First-principles data

WCoSi in Pnma
functional: DFT (r2SCAN)
K_0: 274 GPa

Ba₃Pd₂Zn₃ in Cmcm
functional: DFT-PBEsol
K_0: 38 GPa

MgPtF6 in R-3
functional: DFT (r2SCAN)
K_0: 37 GPa

Sc₄Te₄Se in I4/m
functional: DFT (r2SCAN)
K_0: 55 GPa

Ag₇ZnCr₈Zr₈S₃₂ in Fmm2
functional: DFT (r2SCAN)
K_0: 79 GPa

HfTi₂As in P4₂/n
functional: DFT-PBEsol
K_0: 142 GPa

CsCo₃O₆ in C2/m
functional: DFT (r2SCAN)
K_0: 73 GPa

Gd₂Ru₃Al in R-3m
functional: DFT (r2SCAN)
K_0: 137 GPa

Gd₃Pd₅ in Cmcm
functional: DFT-PBEsol
K_0: 109 GPa

Li₂TiVO₅ in P4/nmm
functional: r2SCAN+U
K_0: 97 GPa

HfTa₅C₅ in C2/m
functional: DFT (r2SCAN)
K_0: 290 GPa

KPt₂In₂ in I4/mmm
functional: r2SCAN+rVV10
K_0: 82 GPa

HgZn₂S₃ in Imm2
functional: r2SCAN+rVV10
K_0: 74 GPa

Hg₂CdTe₂S in Cc
functional: r2SCAN+rVV10
K_0: 48 GPa

La₂MgCu₂ in P4/mbm
functional: r2SCAN+rVV10
K_0: 54 GPa

inverse perovskite Pr₃SnN
functional: DFT (r2SCAN)
K_0: 82 GPa